## hydroxylated (101) face of α-cristobalite (SiO2) bearing 4.9 Q³ silanols per nm², etch step (*O)3GeF + H2O(g) → (*O)2GeF(OH) + *OH (H2O breaking the Ge-O back bond; Ge in place of the reacting Si atom), A_cell = 1.63 nm²
r2SCAN+rVV10 results
remark: charges from the smooth valence density
transition-state Bader charge summed over all atoms of the incoming gas: 0.07 e
net Bader charge on the atoms originating from the gas, with the products adsorbed: 0.09 e